AgIrSbO6 in P-31c | r²SCAN | log moment slope with log volume: 2.60 | hydrostatic bulk modulus: 67.6 GPa
Sc₆RhSn₂ in No. 189 | r²SCAN | log moment slope with log volume: 0.11 | hydrostatic bulk modulus: 78.1 GPa
VFeZn₂ in No. 139 | r²SCAN | log moment slope with log volume: 1.95 | hydrostatic bulk modulus: 114 GPa
Mn₂Se₃ in No. 12 | r²SCAN | log moment slope with log volume: 0.34 | hydrostatic bulk modulus: 43.5 GPa
LaMn₄S₈ in No. 166 | r²SCAN | log moment slope with log volume: 0.45 | hydrostatic bulk modulus: 47.1 GPa
EuTl₂ in No. 194 | r²SCAN | log moment slope with log volume: 0.01 | hydrostatic bulk modulus: 35.4 GPa
V₂CoNi in No. 123 | r²SCAN | log moment slope with log volume: 3.85 | hydrostatic bulk modulus: 211 GPa
YCo₃ZnB in No. 191 | r²SCAN | log moment slope with log volume: 2.79 | hydrostatic bulk modulus: 143 GPa
FePd4Cu in Cmmm | r²SCAN | log moment slope with log volume: 0.05 | hydrostatic bulk modulus: 178 GPa
La₂MnRh₃Ge₄ in No. 115 | r²SCAN | log moment slope with log volume: 0.56 | hydrostatic bulk modulus: 115 GPa
FeZn₂ in No. 141 | r²SCAN | log moment slope with log volume: 0.58 | hydrostatic bulk modulus: 124 GPa
W2Mn3Co in R-3m | r²SCAN | log moment slope with log volume: 2.45 | hydrostatic bulk modulus: 201 GPa
VCrFeAl in No. 216 | r²SCAN | log moment slope with log volume: 2.18 | hydrostatic bulk modulus: 162 GPa
GaCrTiO₆ in No. 102 | r2SCAN+U | log moment slope with log volume: 2.35 | hydrostatic bulk modulus: 232 GPa
Ti₂MnRh₃ in No. 123 | r²SCAN | log moment slope with log volume: 0.26 | hydrostatic bulk modulus: 189 GPa
La₂ScGe₂ in No. 71 | r²SCAN | log moment slope with log volume: 0.14 | hydrostatic bulk modulus: 65.1 GPa
Cr₂MnGa in No. 44 | r²SCAN | log moment slope with log volume: 1.08 | hydrostatic bulk modulus: 86.7 GPa
Eu₂Mn₅Al₁₂ in No. 166 | r²SCAN | log moment slope with log volume: 0.56 | hydrostatic bulk modulus: 80.7 GPa
Ag3Pd3GaO8 in C2/m | r²SCAN | log moment slope with log volume: 0.45 | hydrostatic bulk modulus: 118 GPa
TiCrMn in No. 74 | r²SCAN | log moment slope with log volume: 3.93 | hydrostatic bulk modulus: 138 GPa
ScZrZnIn in No. 47 | r²SCAN | log moment slope with log volume: 0.45 | hydrostatic bulk modulus: 87.3 GPa
MnAl₃ in No. 139 | r²SCAN | log moment slope with log volume: 1.19 | hydrostatic bulk modulus: 91.8 GPa
Co7Ir3 in Amm2 | r²SCAN | log moment slope with log volume: 0.80 | hydrostatic bulk modulus: 214 GPa
La₅ZnSi₃ in No. 189 | r²SCAN | log moment slope with log volume: 1.92 | hydrostatic bulk modulus: 52.5 GPa
ScMn6Sn6 in P6/mmm | r²SCAN | log moment slope with log volume: 0.99 | hydrostatic bulk modulus: 64.1 GPa
Ba₃CoC₄ in No. 12 | r²SCAN | log moment slope with log volume: 0.91 | hydrostatic bulk modulus: 39.7 GPa
BaSr₅Zn₄ in No. 123 | r²SCAN | log moment slope with log volume: 2.38 | hydrostatic bulk modulus: 20.5 GPa
MnNi₅Te in No. 123 | r²SCAN | log moment slope with log volume: 1.44 | hydrostatic bulk modulus: 140 GPa
Dy₂Fe₁₇C₃ in No. 166 | r²SCAN (remark: 4f moments left out) | log moment slope with log volume: 0.70 | hydrostatic bulk modulus: 154 GPa
Rh₂NiSb in No. 139 | r²SCAN | log moment slope with log volume: 2.11 | hydrostatic bulk modulus: 207 GPa
Hf₄Mn₃Ir in No. 47 | r²SCAN | log moment slope with log volume: 1.53 | hydrostatic bulk modulus: 107 GPa
NiAs-type chromium monotelluride | r²SCAN | log moment slope with log volume: 0.27 | hydrostatic bulk modulus: 65.3 GPa; vs experiment: bulk modulus = 45.2 GPa